We ran detailed balance with unit sticking on r2SCAN+rVV10//rev-vdW-DF2 on Al(N(CH3)2)2(Me-amd) adsorbed on Al-terminated θ-CuAl2(001) (Me-amd: N,N'-dimethylacetamidinate) (remark: the same calculation in rev-vdW-DF2 missed its lab check on binding energies) and found that its log10 k_des (s⁻¹) at 300 °C is -1.0 and its log10 k_des (s⁻¹) at 400 °C is 2.6. We ran detailed balance with unit sticking on rev-vdW-DF2 on adsorbed CO on the Al-terminated ZrAl3(110) slab in the D0₂₃ structure (remark: this method missed its lab check on binding energies) and found that its log10 k_des (s⁻¹) at 200 °C is 4.8, its log10 k_des (s⁻¹) at 300 °C is 6.6 and its log10 k_des (s⁻¹) at 400 °C is 7.9. We ran detailed balance with unit sticking on rev-vdW-DF2 on surface-bound CH2CCHCCH on aluminum-terminated NiAl(100) (remark: this method missed its lab check on binding energies) and found that its log10 k_des (s⁻¹) at 200 °C is -28.0, its log10 k_des (s⁻¹) at 300 °C is -19.6 and its log10 k_des (s⁻¹) at 400 °C is -13.8. When Hf(N(CH3)2)3Cp adsorbed on the Hf/N-terminated HfN(100) surface is calculated with detailed balance with unit sticking on optB88-vdW//rev-vdW-DF2 (remark: the same calculation in rev-vdW-DF2 missed its lab check on binding energies; some starts fell apart, so it may be short-lived), the log10 k_des (s⁻¹) at 200 °C is -4.7, the log10 k_des (s⁻¹) at 300 °C is 0.0 and the log10 k_des (s⁻¹) at 400 °C is 3.3. When surface-bound NiI2 on aluminum-terminated Ni2Al3(10-11) is calculated with detailed balance with unit sticking on RPBE//rev-vdW-DF2 (remark: the same calculation in rev-vdW-DF2 missed its lab check on binding energies), the log10 k_des (s⁻¹) at 200 °C is -30.0, the log10 k_des (s⁻¹) at 300 °C is -21.8 and the log10 k_des (s⁻¹) at 400 °C is -16.0. We ran detailed balance with unit sticking on rev-vdW-DF2 on the cyclic adsorbate cyclo[C(CHCH3)CHCHCHCH] on a Rh(100) slab (remark: this method missed its lab check on binding energies) and found that its log10 k_des (s⁻¹) at 200 °C is -23.7, its log10 k_des (s⁻¹) at 300 °C is -16.3 and its log10 k_des (s⁻¹) at 400 °C is -11.1. We ran detailed balance with unit sticking on optB88-vdW//rev-vdW-DF2 on Al bearing 3 N(CH3)2 ligands, adsorbed on the mixed Al–Ru-terminated (110) facet of RuAl (remark: the same calculation in rev-vdW-DF2 missed its lab check on binding energies) and found that its log10 k_des (s⁻¹) at 200 °C is -10.8, its log10 k_des (s⁻¹) at 300 °C is -5.4 and its log10 k_des (s⁻¹) at 400 °C is -1.6. We ran detailed balance with unit sticking on r2SCAN+rVV10//rev-vdW-DF2 on the C2H4/Ir(100) adsorption system (remark: the same calculation in rev-vdW-DF2 missed its lab check on binding energies) and found that its log10 k_des (s⁻¹) at 200 °C is -3.2, its log10 k_des (s⁻¹) at 300 °C is 0.2 and its log10 k_des (s⁻¹) at 400 °C is 2.6.